InAl3O6 (space group R3), Pb_Al defect (site 3 of 3), site fraction 1/12 | HSE06 | theoretical largest energy gap near the Fermi level 2.228 eV | theoretical highest occupied to lowest unoccupied eigenvalue gap 0.886 eV | total spin magnetic moment of the cell 0.988 μ_B | largest local spin magnetic moment μ_spin 0.242 μ_B
gallium selenide, neutral V_Se defect in a sheet, supercell size: 36 atoms | PBE+D3(BJ) | ionization potential 5.55 eV